Crystal & Symmetry & System & Method & Remark & Result \\
\hline
Sr3PbTe4 & Pmmm & - & HSE06 hybrid DFT & - & calculated largest energy gap near the Fermi level 2.293 eV; calculated highest occupied to lowest unoccupied eigenvalue gap 2.293 eV \\
Sn5CdTeSe5 & Cm & - & r2SCAN meta-GGA & - & hole effective mass m_h* harmonically averaged over directions 0.179 m0 \\
Rb₂TeBr₃ClI₂ & No. 8 & - & DFT (PBEsol) & doubtful & electron effective mass 0.48 m0 \\
Li₂ThBr₆ & No. 162 & isolated sheet, 1L & rVV10 & - & calculated smallest valence-to-conduction band gap at the same k-point 3.919 eV \\